Relaxed structures from a DFT study of SiHCl2 adsorbed on Si-terminated tetragonal MoSi2(112) precovered with 6.5 Br per nm²

They can include metastable forms and reference structures, such as a clean host or a free molecule. Learned potentials proposed many of the starting structures, and made any amorphous part.

A slab (Br8Cl2HMo24Si61), relaxed in rev-vdW-DF2 with the first 48 atoms held:
96
Lattice="12.8556 0 0 -3.222 9.6417 0 0 0 25" pbc="T T F"
Si 3.178 3.18 6
Si 9.606 3.18 6
Si -0.039 6.394 6
Si 6.389 6.394 6
Si 3.172 9.608 6
Si 9.6 9.608 6
Si 5.609 2.397 6.673
Si 12.036 2.397 6.673
Si 2.392 5.611 6.673
Si 8.82 5.611 6.673
Si -0.825 8.825 6.673
Si 5.603 8.825 6.673
Mo 1.581 1.583 7.321
Mo 8.009 1.583 7.321
Mo 4.793 4.797 7.321
Mo 11.22 4.797 7.321
Mo 1.576 8.011 7.321
Mo 8.004 8.011 7.321
Si 3.982 0.769 7.968
Si 10.41 0.769 7.968
Si 0.765 3.983 7.968
Si 7.193 3.983 7.968
Si 3.977 7.197 7.968
Si 10.404 7.197 7.968
Si 3.196 3.199 8.641
Si 9.624 3.199 8.641
Si -0.02 6.413 8.641
Si 6.407 6.413 8.641
Si 3.191 9.627 8.641
Si 9.619 9.627 8.641
Mo 5.597 2.385 9.289
Mo 12.024 2.385 9.289
Mo 2.38 5.599 9.289
Mo 8.808 5.599 9.289
Mo -0.836 8.813 9.289
Mo 5.591 8.813 9.289
Si 1.57 1.571 9.937
Si 7.997 1.571 9.937
Si 4.781 4.785 9.937
Si 11.209 4.785 9.937
Si 1.564 7.999 9.937
Si 7.992 7.999 9.937
Si 4 0.787 10.609
Si 10.428 0.787 10.609
Si 0.784 4.001 10.609
Si 7.212 4.001 10.609
Si 3.995 7.215 10.609
Si 10.423 7.215 10.609
Mo 3.187 3.172 11.243
Mo 3.186 9.628 11.234
Mo 9.613 3.203 11.286
Mo -0.019 6.424 11.275
Mo 6.423 6.39 11.265
Mo 9.622 9.611 11.27
Si -0.897 8.883 11.837
Si -0.795 2.404 11.873
Si 5.541 2.423 11.867
Si 2.381 5.59 11.904
Si 8.814 5.598 11.881
Si 5.594 8.818 11.903
Si 1.786 7.997 12.488
Si 8.129 1.532 12.607
Si -1.593 4.825 12.626
Si 1.59 1.583 12.689
Si 4.8 4.769 12.735
Si 8.013 7.992 12.741
Mo 10.449 0.783 13.109
Mo 0.799 4.005 13.149
Mo 4.021 0.74 13.218
Mo 7.23 4.02 13.23
Mo 10.429 7.138 13.213
Mo 4.053 7.192 13.153
Si 12.734 0.185 13.806
Si 6.421 6.369 13.833
Si 3.138 3.138 13.853
Si 9.676 3.123 13.87
Si -0.094 8.077 13.893
Si 6.253 1.658 14.028
Si -0.814 2.517 14.517
Si 2.763 5.418 14.514
Si 9.003 5.463 14.481
Si -0.274 5.859 14.51
Si 5.868 8.686 14.501
Si 2.94 8.997 14.519
Br -2.581 8.53 15.58
Br 3.213 1.599 15.714
Br 6.39 3.274 15.721
Br 2.988 5.166 16.749
Br 8.705 5.579 16.732
Br 2.337 8.791 16.695
Br -0.669 2.236 16.764
Br -0.578 5.876 16.758
Si 6.265 8.879 16.834
H 7.732 8.959 17.048
Cl 8.692 1.038 17.476
Cl 5.573 7.355 18.036

A slab (Br8Cl2HMo24Si61), relaxed in rev-vdW-DF2 with the first 48 atoms held:
96
Lattice="12.8556 0 0 -3.222 9.6417 0 0 0 25" pbc="T T F"
Si 3.178 3.18 6
Si 9.606 3.18 6
Si -0.039 6.394 6
Si 6.389 6.394 6
Si 3.172 9.608 6
Si 9.6 9.608 6
Si 5.609 2.397 6.673
Si 12.036 2.397 6.673
Si 2.392 5.611 6.673
Si 8.82 5.611 6.673
Si -0.825 8.825 6.673
Si 5.603 8.825 6.673
Mo 1.581 1.583 7.321
Mo 8.009 1.583 7.321
Mo 4.793 4.797 7.321
Mo 11.22 4.797 7.321
Mo 1.576 8.011 7.321
Mo 8.004 8.011 7.321
Si 3.982 0.769 7.968
Si 10.41 0.769 7.968
Si 0.765 3.983 7.968
Si 7.193 3.983 7.968
Si 3.977 7.197 7.968
Si 10.404 7.197 7.968
Si 3.196 3.199 8.641
Si 9.624 3.199 8.641
Si -0.02 6.413 8.641
Si 6.407 6.413 8.641
Si 3.191 9.627 8.641
Si 9.619 9.627 8.641
Mo 5.597 2.385 9.289
Mo 12.024 2.385 9.289
Mo 2.38 5.599 9.289
Mo 8.808 5.599 9.289
Mo -0.836 8.813 9.289
Mo 5.591 8.813 9.289
Si 1.57 1.571 9.937
Si 7.997 1.571 9.937
Si 4.781 4.785 9.937
Si 11.209 4.785 9.937
Si 1.564 7.999 9.937
Si 7.992 7.999 9.937
Si 4 0.787 10.609
Si 10.428 0.787 10.609
Si 0.784 4.001 10.609
Si 7.212 4.001 10.609
Si 3.995 7.215 10.609
Si 10.423 7.215 10.609
Mo 9.629 9.64 11.249
Mo 3.199 3.2 11.28
Mo 9.606 3.203 11.277
Mo -0.023 6.387 11.277
Mo 6.411 6.402 11.262
Mo 3.165 9.601 11.297
Si 5.653 2.314 11.89
Si 12.034 2.398 11.868
Si 8.822 5.622 11.863
Si 2.311 5.666 11.88
Si -0.802 8.819 11.868
Si 5.601 8.833 11.872
Si 1.599 1.593 12.491
Si 4.921 4.844 12.455
Si 11.247 4.799 12.671
Si 8.016 8.003 12.703
Si 8.003 1.617 12.826
Si 1.599 8.019 12.771
Mo 10.453 0.786 13.109
Mo 10.413 7.226 13.077
Mo 4.043 7.175 13.189
Mo 3.908 0.832 13.293
Mo 0.815 3.902 13.3
Mo 7.243 4.057 13.284
Si 9.682 3.125 13.848
Si 6.461 6.411 13.848
Si 9.554 9.559 13.817
Si -0.119 6.731 13.862
Si 3.575 9.522 13.908
Si 3.117 4.811 14.004
Si 4.958 3.026 14.147
Si 12.084 2.219 14.511
Si 9.273 5.468 14.453
Si 6.016 8.712 14.518
Si -1.07 8.968 14.534
Si 2.472 2.456 14.653
Br 5.186 0.117 15.624
Br 0.167 5.193 15.606
Si 6.869 3.629 15.728
Br 3.382 6.428 15.732
H 5.323 2.865 15.752
Br 9.429 5.579 16.716
Br 11.823 2.096 16.76
Cl 7.897 2.179 16.788
Br 6.034 8.616 16.784
Br -1.149 8.659 16.788
Br 2.593 2.623 16.912
Cl 6.116 4.913 17.176

A slab (Br8Cl2HMo24Si61), relaxed in rev-vdW-DF2 with the first 48 atoms held:
96
Lattice="12.8556 0 0 -3.222 9.6417 0 0 0 25" pbc="T T F"
Si 3.178 3.18 6
Si 9.606 3.18 6
Si -0.039 6.394 6
Si 6.389 6.394 6
Si 3.172 9.608 6
Si 9.6 9.608 6
Si 5.609 2.397 6.673
Si 12.036 2.397 6.673
Si 2.392 5.611 6.673
Si 8.82 5.611 6.673
Si -0.825 8.825 6.673
Si 5.603 8.825 6.673
Mo 1.581 1.583 7.321
Mo 8.009 1.583 7.321
Mo 4.793 4.797 7.321
Mo 11.22 4.797 7.321
Mo 1.576 8.011 7.321
Mo 8.004 8.011 7.321
Si 3.982 0.769 7.968
Si 10.41 0.769 7.968
Si 0.765 3.983 7.968
Si 7.193 3.983 7.968
Si 3.977 7.197 7.968
Si 10.404 7.197 7.968
Si 3.196 3.199 8.641
Si 9.624 3.199 8.641
Si -0.02 6.413 8.641
Si 6.407 6.413 8.641
Si 3.191 9.627 8.641
Si 9.619 9.627 8.641
Mo 5.597 2.385 9.289
Mo 12.024 2.385 9.289
Mo 2.38 5.599 9.289
Mo 8.808 5.599 9.289
Mo -0.836 8.813 9.289
Mo 5.591 8.813 9.289
Si 1.57 1.571 9.937
Si 7.997 1.571 9.937
Si 4.781 4.785 9.937
Si 11.209 4.785 9.937
Si 1.564 7.999 9.937
Si 7.992 7.999 9.937
Si 4 0.787 10.609
Si 10.428 0.787 10.609
Si 0.784 4.001 10.609
Si 7.212 4.001 10.609
Si 3.995 7.215 10.609
Si 10.423 7.215 10.609
Mo 9.602 3.204 11.242
Mo 3.207 3.194 11.253
Mo -0.035 6.409 11.259
Mo 6.416 6.399 11.295
Mo 3.208 9.626 11.289
Mo 9.617 9.607 11.282
Si 5.608 2.405 11.867
Si 12.017 2.414 11.901
Si 2.415 5.609 11.851
Si 8.758 5.63 11.889
Si -0.836 8.814 11.869
Si 5.603 8.822 11.981
Si 8.068 1.635 12.636
Si -1.493 4.747 12.576
Si 8.098 8.001 12.599
Si 1.573 1.588 12.703
Si 4.779 4.785 12.691
Si 1.549 7.981 12.754
Mo 3.965 0.778 13.099
Mo 10.486 0.816 13.141
Mo 0.835 4.003 13.124
Mo 3.957 7.168 13.134
Mo -2.374 7.252 13.231
Mo 7.2 3.954 13.273
Si 6.26 0.185 13.763
Si 3.161 3.117 13.843
Si 0.032 6.315 13.845
Si 6.256 6.586 13.866
Si -3.199 9.606 13.866
Si 9.528 4.833 14.001
Si -0.511 2.267 14.496
Si 5.439 2.449 14.507
Si 9.339 2.555 14.537
Si 2.534 5.508 14.456
Si -0.46 8.681 14.48
Si 6.862 8.722 14.745
Br 3.888 8.591 15.522
Br 6.66 5.127 15.684
Br 9.924 6.376 15.748
Br 2.652 5.545 16.717
Br -0.236 8.44 16.727
Br 5.322 2.152 16.759
Si -0.255 2.37 16.849
Br 8.99 2.409 16.777
Br 7.291 8.51 16.951
Cl 1.785 2.088 17.079
Cl -0.711 4.254 17.566
H 11.929 1.375 17.72

A slab (Br8Cl2HMo24Si61), relaxed in rev-vdW-DF2 with the first 48 atoms held:
96
Lattice="12.8556 0 0 -3.222 9.6417 0 0 0 25" pbc="T T F"
Si 3.178 3.18 6
Si 9.606 3.18 6
Si -0.039 6.394 6
Si 6.389 6.394 6
Si 3.172 9.608 6
Si 9.6 9.608 6
Si 5.609 2.397 6.673
Si 12.036 2.397 6.673
Si 2.392 5.611 6.673
Si 8.82 5.611 6.673
Si -0.825 8.825 6.673
Si 5.603 8.825 6.673
Mo 1.581 1.583 7.321
Mo 8.009 1.583 7.321
Mo 4.793 4.797 7.321
Mo 11.22 4.797 7.321
Mo 1.576 8.011 7.321
Mo 8.004 8.011 7.321
Si 3.982 0.769 7.968
Si 10.41 0.769 7.968
Si 0.765 3.983 7.968
Si 7.193 3.983 7.968
Si 3.977 7.197 7.968
Si 10.404 7.197 7.968
Si 3.196 3.199 8.641
Si 9.624 3.199 8.641
Si -0.02 6.413 8.641
Si 6.407 6.413 8.641
Si 3.191 9.627 8.641
Si 9.619 9.627 8.641
Mo 5.597 2.385 9.289
Mo 12.024 2.385 9.289
Mo 2.38 5.599 9.289
Mo 8.808 5.599 9.289
Mo -0.836 8.813 9.289
Mo 5.591 8.813 9.289
Si 1.57 1.571 9.937
Si 7.997 1.571 9.937
Si 4.781 4.785 9.937
Si 11.209 4.785 9.937
Si 1.564 7.999 9.937
Si 7.992 7.999 9.937
Si 4 0.787 10.609
Si 10.428 0.787 10.609
Si 0.784 4.001 10.609
Si 7.212 4.001 10.609
Si 3.995 7.215 10.609
Si 10.423 7.215 10.609
Mo 3.184 3.199 11.236
Mo 3.181 9.609 11.25
Mo 9.625 9.633 11.246
Mo 9.608 3.202 11.27
Mo -0.015 6.389 11.282
Mo 6.404 6.383 11.27
Si 5.566 2.379 11.845
Si 12.041 2.393 11.869
Si 8.837 5.62 11.854
Si 2.326 5.672 11.881
Si -0.805 8.827 11.866
Si 5.569 8.829 11.89
Si 1.606 1.611 12.587
Si 4.975 4.728 12.575
Si 8.032 1.533 12.73
Si 11.255 4.782 12.685
Si 8.02 7.992 12.753
Si 1.635 8.057 12.762
Mo 3.977 0.803 13.15
Mo 10.448 0.777 13.113
Mo 10.431 7.228 13.076
Mo 4.06 7.256 13.237
Mo 0.798 3.922 13.262
Mo 7.295 4.023 13.295
Si 9.7 3.093 13.846
Si 6.471 6.365 13.83
Si -0.121 6.663 13.84
Si 9.628 9.549 13.808
Si 3.127 4.834 13.948
Si 5.874 2.09 14.24
Si 3.091 9.406 14.295
Si 9.277 5.46 14.43
Si -0.691 2.185 14.491
Si 2.875 2.591 14.532
Si 6.024 8.677 14.495
Si -0.884 8.943 14.527
Br 0.232 5.183 15.616
Br 3.49 6.324 15.711
H 5.795 2.386 15.828
Si 7.061 3.619 15.775
Br 2.564 9.335 16.573
Br 12.003 2.066 16.746
Br 9.347 5.721 16.687
Br 6.254 8.534 16.742
Cl 8.366 2.339 16.759
Br 2.822 2.635 16.799
Br -1.073 8.658 16.767
Cl 6.05 4.644 17.247

A slab (Br8Cl2HMo24Si61), relaxed in rev-vdW-DF2 with the first 48 atoms held:
96
Lattice="12.8556 0 0 -3.222 9.6417 0 0 0 25" pbc="T T F"
Si 3.178 3.18 6
Si 9.606 3.18 6
Si -0.039 6.394 6
Si 6.389 6.394 6
Si 3.172 9.608 6
Si 9.6 9.608 6
Si 5.609 2.397 6.673
Si 12.036 2.397 6.673
Si 2.392 5.611 6.673
Si 8.82 5.611 6.673
Si -0.825 8.825 6.673
Si 5.603 8.825 6.673
Mo 1.581 1.583 7.321
Mo 8.009 1.583 7.321
Mo 4.793 4.797 7.321
Mo 11.22 4.797 7.321
Mo 1.576 8.011 7.321
Mo 8.004 8.011 7.321
Si 3.982 0.769 7.968
Si 10.41 0.769 7.968
Si 0.765 3.983 7.968
Si 7.193 3.983 7.968
Si 3.977 7.197 7.968
Si 10.404 7.197 7.968
Si 3.196 3.199 8.641
Si 9.624 3.199 8.641
Si -0.02 6.413 8.641
Si 6.407 6.413 8.641
Si 3.191 9.627 8.641
Si 9.619 9.627 8.641
Mo 5.597 2.385 9.289
Mo 12.024 2.385 9.289
Mo 2.38 5.599 9.289
Mo 8.808 5.599 9.289
Mo -0.836 8.813 9.289
Mo 5.591 8.813 9.289
Si 1.57 1.571 9.937
Si 7.997 1.571 9.937
Si 4.781 4.785 9.937
Si 11.209 4.785 9.937
Si 1.564 7.999 9.937
Si 7.992 7.999 9.937
Si 4 0.787 10.609
Si 10.428 0.787 10.609
Si 0.784 4.001 10.609
Si 7.212 4.001 10.609
Si 3.995 7.215 10.609
Si 10.423 7.215 10.609
Mo 9.613 3.199 11.238
Mo -0.033 6.387 11.248
Mo 3.198 9.634 11.248
Mo 3.188 3.201 11.269
Mo 6.412 6.388 11.274
Mo 9.623 9.619 11.262
Si 5.614 2.393 11.871
Si 12.009 2.393 11.917
Si 2.394 5.613 11.87
Si 8.759 5.657 11.873
Si -0.818 8.815 11.873
Si 5.63 8.831 11.867
Si -1.496 4.724 12.545
Si 8.043 1.611 12.606
Si 1.6 1.586 12.716
Si 4.817 4.762 12.691
Si 8.017 8.014 12.749
Si 1.61 7.997 12.764
Mo 4.017 0.783 13.114
Mo 4.017 7.232 13.079
Mo 10.435 0.79 13.154
Mo -2.381 7.259 13.201
Mo 7.228 3.929 13.261
Mo 0.83 4.011 13.258
Si 0.008 6.433 13.814
Si 6.305 6.613 13.846
Si 9.637 9.529 13.823
Si 3.212 9.554 13.819
Si 3.221 3.083 13.883
Si 9.529 4.908 13.993
Si 2.923 5.437 14.446
Si -0.496 2.088 14.493
Si 5.72 2.191 14.484
Si 9.362 2.637 14.5
Si -0.442 8.737 14.502
Si 5.59 8.93 14.516
Br 6.628 5.136 15.633
Br -0.109 4.886 15.714
Br 9.725 6.553 15.706
Br 5.553 2.046 16.743
Br 3.093 5.67 16.69
Br -0.231 8.499 16.74
Si -0.123 1.915 16.839
Br 9.215 2.662 16.78
Br 5.514 8.654 16.762
Cl 1.915 2.213 17.083
Cl 9.048 9.595 17.328
H -0.796 2.764 17.849

A slab (Br8Mo24Si60), relaxed in rev-vdW-DF2 with the first 48 atoms held:
92
Lattice="12.8556 0 0 -3.222 9.6417 0 0 0 25" pbc="T T F"
Si 3.178 3.18 6
Si 9.606 3.18 6
Si -0.039 6.394 6
Si 6.389 6.394 6
Si 3.172 9.608 6
Si 9.6 9.608 6
Si 5.609 2.397 6.673
Si 12.036 2.397 6.673
Si 2.392 5.611 6.673
Si 8.82 5.611 6.673
Si -0.825 8.825 6.673
Si 5.603 8.825 6.673
Mo 1.581 1.583 7.321
Mo 8.009 1.583 7.321
Mo 4.793 4.797 7.321
Mo 11.22 4.797 7.321
Mo 1.576 8.011 7.321
Mo 8.004 8.011 7.321
Si 3.982 0.769 7.968
Si 10.41 0.769 7.968
Si 0.765 3.983 7.968
Si 7.193 3.983 7.968
Si 3.977 7.197 7.968
Si 10.404 7.197 7.968
Si 3.196 3.199 8.641
Si 9.624 3.199 8.641
Si -0.02 6.413 8.641
Si 6.407 6.413 8.641
Si 3.191 9.627 8.641
Si 9.619 9.627 8.641
Mo 5.597 2.385 9.289
Mo 12.024 2.385 9.289
Mo 2.38 5.599 9.289
Mo 8.808 5.599 9.289
Mo -0.836 8.813 9.289
Mo 5.591 8.813 9.289
Si 1.57 1.571 9.937
Si 7.997 1.571 9.937
Si 4.781 4.785 9.937
Si 11.209 4.785 9.937
Si 1.564 7.999 9.937
Si 7.992 7.999 9.937
Si 4 0.787 10.609
Si 10.428 0.787 10.609
Si 0.784 4.001 10.609
Si 7.212 4.001 10.609
Si 3.995 7.215 10.609
Si 10.423 7.215 10.609
Mo 3.187 3.205 11.282
Mo 9.625 3.197 11.261
Mo -0.025 6.393 11.282
Mo 6.402 6.418 11.251
Mo 3.168 9.598 11.293
Mo 9.632 9.636 11.25
Si 5.65 2.316 11.881
Si 12.04 2.399 11.864
Si 8.829 5.603 11.852
Si 2.305 5.671 11.878
Si -0.805 8.827 11.873
Si 5.604 8.836 11.861
Si 4.91 4.853 12.436
Si 1.591 1.597 12.535
Si 11.225 4.788 12.711
Si 8.015 8.013 12.697
Si 8.021 1.619 12.811
Si 1.597 8.024 12.803
Mo 10.458 0.784 13.101
Mo 10.393 7.213 13.095
Mo 7.229 4.04 13.158
Mo 4.051 7.185 13.209
Mo 3.921 0.832 13.272
Mo 0.818 3.917 13.292
Si 6.473 6.399 13.834
Si 9.557 9.589 13.82
Si 9.63 3.175 13.855
Si -0.148 6.714 13.858
Si 3.554 9.533 13.875
Si 3.119 4.841 13.991
Si 5.077 3.076 14.14
Si 11.996 2.312 14.492
Si 8.972 5.603 14.469
Si 5.969 8.745 14.489
Si -1.065 8.986 14.526
Si 2.59 2.531 14.63
Br 5.292 0.335 15.641
Br 0.224 5.23 15.624
Br 3.542 6.353 15.793
Br 8.883 5.616 16.734
Br 11.812 2.153 16.75
Br -1.117 8.649 16.776
Br 5.901 8.798 16.756
Br 2.66 2.636 16.897
